Compound	Symmetry	Case	Method	Remark	Result
vanadium carbide	Fm-3m	hydrogen trapped by the vanadium vacancy, H adjacent to 5 V, with C of the host shifted off the regular lattice sites	r2SCAN	run without spin, though r2SCAN would give the crystal moments	H Bader charge -0.58 e; hydrogen atomic volume V from Bader partitioning 6.4 Å3
Σ3 (110)/(114)[1-10] asymmetric tilt GB in B1-TaC	-	-	r2SCAN	not checked against measurements; the cut leaves faces that lie above the crystal's plain ones	work of separation 4.91 J/m2
aqueous reaction Si(OH)3-NHSi(OH)3 + F⁻ (Si–N cleavage, SiN_x cluster model)	-	associative pathway, 3 additional explicit waters, etchant concentration 1 mol/L	PBE0-D3(BJ)/SMD//B3LYP-D4	this method missed its lab check	ΔG of the product complex vs. separated reactants (25 °C) -22.4 kJ/mol
wurtzite Al0.67Sc0.33N with Mg on 8.33% of the cation sites and Ti on 8.33% of the cation sites	-	stress-free, one quasi-random Al24Sc16Ti4Mg4N48 cell, single domain	PBEsol	not checked against measurements	piezoelectric coefficient e31 -0.86 C/m2; piezoelectric coefficient e15 -0.14 C/m2; e31,f -6.74 C/m2
P21/c monoclinic HfO2 with 3.12% Y and 3.12% Gd cation-site substitution and 1.56% compensating O-site vacancies	-	σ = 0, single SQS configuration, Hf30YGdO63	HSE06	not checked against measurements; 4f levels left out	theoretical bandgap (counting any defect levels) 5.11 eV
trisilylamine adsorbed on bare Co(0001)	-	molecular adsorption, coverage 1.19 nm⁻²	vdW-DF2	the same calculation in r2SCAN+rVV10 missed its lab check; at best metastable, as a reacted form is lower in r2SCAN+rVV10	E_slab+ads − E_slab − E_ads,free -0.70 eV
Ru_3 cluster adsorbed on Ta(110)	-	best structure from the search, no reaction with the substrate	r2SCAN+rVV10	this method missed its lab check	energy gain per atom on clustering of isolated adatoms (positive if clustering is favourable) -0.13 eV; energy required to detach a single atom from the cluster onto the bare surface as an isolated adatom -0.14 eV; energy per atom relative to the bulk metal -0.10 eV; cluster binding energy per atom with respect to atoms in vacuum (> 0 if bound) 6.77 eV
gaseous Te(CF3)2	-	name: bis(trifluoromethyl)tellurium	binary-encounter-Bethe (BEB) theory on Hartree-Fock orbitals with an ωB97M-V threshold	not checked against measurements	total electron-impact ionization cross section at 70 eV 11.4 Å²; total electron-impact ionization cross section at 100 eV 12.0 Å²; total electron-impact ionization cross section at 200 eV 10.7 Å²; total electron-impact ionization cross section at 500 eV 6.96 Å²; total electron-impact ionization cross section at 1000 eV 4.42 Å²
amorphous In-Ga oxide (In:Ga = 3:1)	-	O atom (bonded to 4 In; 3.21 Å from the defect) at an O vacancy holding one H (charge -1; as H on metal; the missing O was bonded to 2 In and 2 Ga; nearest metals Ga at 2.0 Å, In at 2.2 Å, In at 2.4 Å, Ga at 2.5 Å and Ga at 3.3 Å)	r2SCAN	not checked against measurements; a learned potential made the glass; it may ionize in a larger cell; metals trap two of the electrons, and in HSE06 such forms are almost never as stable as charge +1; includes a lasting rearrangement of the glass; without the cell's charged background, about 0.2 eV higher per unit of positive charge; with the core hole its sign may differ	initial-state O 1s core-level binding energy shift relative to the O average in the defect-free film 0.04 eV; initial-state chemical shift of the O 1s XPS binding energy from the same atom's defect-free value 0.02 eV
hydrogen-passivated Si0.5Ge0.5(100)-2×1 surface with a single H bonded to every dimer atom	-	etch step (*GeH)(*Si)2SiF + HF(g) + H2O(g) → (*GeH)(*Si)SiF2 + *SiH + H2O(g) (HF breaking the Si-Si back bond, with H2O as the proton's relay), Si site with initial bond lengths Si–F 1.62 Å, Si–Si 2.35 and 2.36 Å, Si–Ge 2.46 Å, cleavage of the 2.36 Å bond, 1.22 nm² surface cell	transition-state theory on rev-vdW-DF2//r2SCAN+rVV10	r2SCAN+rVV10 missed its lab check on barriers; one random arrangement of the alloy	log10 k (k in s⁻¹, reaction from the adsorbed state, 25 °C) -7.7; log10 k (k in s⁻¹, reaction from the adsorbed state, 250 °C) 0.2; log10 k (k in s⁻¹, reaction from the adsorbed state, 600 °C) 4.4
F adatom on a freestanding h-BN monolayer	-	-	r2SCAN+rVV10	depends on the cell's size; the conduction band edge is a weakly bound state; such values missed their lab check	(1+/0) donor level below the conduction band 5.70 eV
C3≡Si• center with its central Si replaced by Sb near the polar-face 4H-SiC/SiO2 interface	-	0.8 Å inside 4H-SiC from interface 1, SiO2/4H-SiC on the (0001) Si face	HSE06	one site in one model; this method missed its lab check	thermodynamic transition level ε(+1/0) relative to the 4H-SiC valence band maximum 0.37 eV
diamond cubic Si	Fd-3m	Ni on Si's site, charge -2, spin 1, about C3v symmetry, nucleus: Si with 4 Si at 2.36 Å, 5.9 Å from the atom with the most spin, mean of 6 alike	DD-PBE0 on HSE06 geometries	-	net spin within the atom's Voronoi cell 0.027 electrons
the aqueous oxidation of the Si-Si bond of SiH2(SiH3)-SiH3 (a cluster model of silicon) by Cl2	-	3 further explicit waters, etchant at 1 mol/L, one-step oxidation	ωB97M-V/SMD//B3LYP-D4	this method missed its lab check; the change with temperature is unreliable	overall free-energy barrier ΔG‡ (80 °C, largest climb from the reactants or any earlier minimum) 110.9 kJ/mol; log10 of the Eyring rate constant per bond (s⁻¹) at 80 °C and 1 M etchant -3.5
butanal adsorbed on diamond(100)-(2×1), with one H on each dimer atom	-	coverage 0.99 per nm², intact	r2SCAN+rVV10	-	adsorption-induced deformation energy of the surface 0.00 eV; adsorbate deformation energy 0.00 eV; interaction energy (E_int) of the distorted fragments, adsorbate and surface -0.40 eV; nonlocal vdW term of the adsorption energy -0.30 eV
gaseous CrOBr2⁺	-	doublet, cation of: dibromooxochromium	B2GP-PLYP-D3(BJ)//ωB97X-D3(BJ)	-	electronic energy difference E(quartet) − E(doublet) 0.29 eV
wurtzite AlN doped with 16.7% Gd on the cation sites	-	(0001)-oriented film at -2% biaxial strain, single Al40Gd8N48 special quasirandom structure	r2SCAN+rVV10	-	V/N_cation 22.45 Å3; c/a ratio 1.639; mean dimensionless internal parameter, u 0.3784; average in-plane normal stress, (σ1 + σ2)/2, tension positive -7.7 GPa
amorphous InGaZnO4 with a low mass density of 5.53 g cm⁻³	-	In atom (bonded to 6 O at 2.09 to 2.52 Å), undefected host, quenched structure no. 6	r2SCAN with semicore states	such values missed their lab check, which had only other elements; a learned potential made the glass	C_Q(¹¹⁵In) 251 MHz
HfCp adsorbed on Hf/N-terminated HfN(100)	-	-	r2SCAN+rVV10//rev-vdW-DF2	the same calculation in rev-vdW-DF2 missed its lab check; the program warned about an electronic state	E_form (ref. Hf(s), CH4(g), H2(g)) 5.63 eV
bare α-Al2O3(0001)	-	F atom (bonded to Mo; F-Mo 1.85 Å) of intact adsorbed MoF6, coverage 0.73 per nm²	r2SCAN ΔSCF on r2SCAN+rVV10 geometries	not checked against measurements; partly dissociated, with a bond stretched by over 18%; at best metastable, as a reacted form is lower; a bond of the surface opens	initial-state contribution to the F 1s core-level shift relative to F bonded to Mo in gas-phase MoF6 -1.77 eV
thermal ALD cycle RuCp2/purge/O3/purge for Ru growth on Ru(0001)	-	doses: 10 Pa for 2 s then 100 Pa for 10 s, with 5 s purges	a mean-field microkinetic model on optB88-vdW//rev-vdW-DF2 (worse than guessing on published processes)	this model missed its lab check; the model has no sink for the precursor's carbon, so any that stays limits growth; no growth of Ru, with solid RuO2 favoured; that may be false, as this functional puts deposition too far uphill	net growth per cycle of ruthenium at a deposition temperature of 100 °C 0.00 atoms/nm²; net growth per cycle of ruthenium at a deposition temperature of 200 °C 0.00 atoms/nm²
zinc-blende ZnS(110), with one H2S for each top Zn, a third of them split into SH and H	-	Cl atom (in ClMoO2; bonded to Mo) of the adsorbed product of the step S-H* + MoO2Cl2 → S-MoO2Cl* + HCl, at a coverage of 0.82/nm²	r2SCAN on r2SCAN+rVV10 geometries	the surface is metastable, as it has a lower form; the product may have lower forms	ground-state partial charge on Cl from Bader analysis -0.51 e; net Bader charge of the core-ionized chlorine atom, core-hole charge included 0.11 e; number of electrons gained by the adsorbate on core-hole formation from Bader analysis, which overestimates the charge transfer 0.30
amorphous Si3N4 with surface densities of 4.3 NH2 and 4.3 NH per nm²	-	reaction CHO2* + H2 → HCOOH + H* at a full inhibitor layer of HCOOH (bound by HCOOH + NH2* → CHO2* + NH3; 4.3 per nm²), A = 1.16 nm² per cell	r2SCAN+rVV10	this method missed its lab check on layers' densities and losses; its edge-sharing tetrahedra may be unusually reactive; one patch of a glass that a learned potential made; the slab has a lower form	activation energy from the adsorbed state 1.99 eV; ETS − E(separated reactants) 1.89 eV; energy change of reaction from isolated reactants to adsorbed products 0.84 eV; ΔE_rxn (separated reactants → separated products) 1.04 eV; energy cost of desorbing the volatile by-product 0.20 eV
CH2NH2 adsorbed on Si-terminated tetragonal WSi2(112)	-	-	rev-vdW-DF2	this method missed its lab check	formation energy relative to CH4(g), NH3(g) and H2(g) 0.29 eV